First-principles data

polycrystalline Cu containing 0.12% In (grain size 60 nm, Σ5(100) twist boundaries) / PBE activation and segregation energies in a Korhonen-type stress, solute and void model / log10 of the lifetime in hours: 2.72